First-principles data

PBE gives Pt2Au2CdGe (#187) (pressure: 1.5 GPa) a lattice constant a of 4.609 Å, a lattice constant c of 5.610 Å, a density of 15.59 g/cm³, a mean distance to the nearest neighbour of 2.708 Å, a shortest distance from Cd to its first shell of neighbours of 2.661 Å and a longest distance from Cd to its first shell of neighbours of 3.007 Å.